Simulation summary

Crystal & Symmetry & System & Functional & Result \\
\hline
Ni2In-type Zr2Al (11-20) & - & 9.7 Å thin film & PBEsol & ⟨d_NN⟩ 2.836 Å; vertical distance between the film's topmost and bottommost nuclei 7.282 Å; min. internuclear distance 2.780 Å \\
galena (PbS) & - & (001) facet, 14.8 Å thin film & PBEsol & ⟨d_NN⟩ 2.827 Å; vertical distance between the film's topmost and bottommost nuclei 11.61 Å; min. internuclear distance 2.787 Å \\
monoclinic K2MgMnF6 (110) & C2/m & 6.2 Å thin film & PBE & ⟨d_NN⟩ 2.081 Å; vertical distance between the film's topmost and bottommost nuclei 5.700 Å; min. internuclear distance 1.904 Å \\
chalcopyrite MgSiN2 (110) & - & 14.7 Å thin film & PBEsol & ⟨d_NN⟩ 1.813 Å; vertical distance between the film's topmost and bottommost nuclei 13.43 Å; min. internuclear distance 1.642 Å \\
CuO & P63mc & (10-10) surface, 5.4 Å film & LDA & ⟨d_NN⟩ 1.804 Å; vertical distance between the film's topmost and bottommost nuclei 3.695 Å; min. internuclear distance 1.801 Å \\
rock-salt YSb (110) & - & 13.0 Å thin film & PBEsol & ⟨d_NN⟩ 3.015 Å; vertical distance between the film's topmost and bottommost nuclei 11.18 Å; min. internuclear distance 2.937 Å \\
orthorhombic InGaN2 (100) & Pmn2_1 & 8.5 Å thin film & PBE & ⟨d_NN⟩ 1.977 Å; vertical distance between the film's topmost and bottommost nuclei 7.125 Å; min. internuclear distance 1.856 Å \\
D023 HfAl3 (100) & I4/mmm & 3.9 Å thin film & LDA & ⟨d_NN⟩ 2.675 Å; vertical distance between the film's topmost and bottommost nuclei 2.794 Å; min. internuclear distance 2.566 Å \\
rhombohedral Ca2NBr (11-20) & R-3m & 3.7 Å thin film & PBEsol & ⟨d_NN⟩ 2.378 Å; vertical distance between the film's topmost and bottommost nuclei 2.501 Å; min. internuclear distance 2.184 Å \\
rhombohedral RuIr (11-20) & R-3m & 6.7 Å thin film & PBEsol & ⟨d_NN⟩ 2.566 Å; vertical distance between the film's topmost and bottommost nuclei 5.107 Å; min. internuclear distance 2.547 Å \\
rhombohedral MnNiTe2 & R3m & two-dimensional crystal, N = 2 layers & rev-vdW-DF2 & ⟨d_NN⟩ 2.561 Å; separation of the outermost nuclei along the surface normal 10.67 Å; average layer-to-layer distance 6.869 Å \\
monoclinic Au3CuSn4 (100) & C2/m & 16.5 Å thin film & PBE & ⟨d_NN⟩ 2.720 Å; vertical distance between the film's topmost and bottommost nuclei 15.94 Å; min. internuclear distance 2.578 Å \\
trigonal InGaAlAs3 (11-20) & P3m1 & 6.1 Å thin film & LDA & ⟨d_NN⟩ 2.457 Å; vertical distance between the film's topmost and bottommost nuclei 4.813 Å; min. internuclear distance 2.414 Å \\
hexagonal YNiAl (10-10) & P-62m & 12.1 Å thin film & PBE & ⟨d_NN⟩ 2.645 Å; vertical distance between the film's topmost and bottommost nuclei 10.77 Å; min. internuclear distance 2.521 Å \\
rhombohedral AgInTe2 (11-20) & R3m & 9.3 Å thin film & PBE & ⟨d_NN⟩ 2.772 Å; vertical distance between the film's topmost and bottommost nuclei 8.027 Å; min. internuclear distance 2.724 Å \\
trigonal CdHgSe2 (11-20) & P3m1 & 6.5 Å thin film & PBEsol & ⟨d_NN⟩ 2.592 Å; vertical distance between the film's topmost and bottommost nuclei 4.681 Å; min. internuclear distance 2.561 Å \\